First-principles data

La2Pt4ZnGa3 [P-4m2], neutral Pt-on-Ga antisite (5-fold site), 30-atom cell
functional: DFT-r2SCAN
mean outward NN displacement Δr around the defect: 0.069 Å
maximum host-atom displacement: 0.530 Å

chromium nickel telluride (CrNi3Te4) [P-43m, No. 215], neutral Te vacancy defect (Vac(Te)), 32 atoms/cell
functional: DFT-PBEsol
mean outward NN displacement Δr around the defect: -0.470 Å
maximum host-atom displacement: 0.702 Å

ZrPd14In [P4/mmm], neutral In-on-Pd antisite (site 3 of 5), 32-atom cell
functional: DFT-r2SCAN
mean outward NN displacement Δr around the defect: 0.016 Å
maximum host-atom displacement: 0.022 Å

platinum copper germanide (Pt2Cu5Ge) [Pbam, No. 55], neutral Cu on the Ge site (Cu(Ge)), 32 atoms/cell
functional: DFT-r2SCAN
mean outward NN displacement Δr around the defect: -0.020 Å
maximum host-atom displacement: 0.069 Å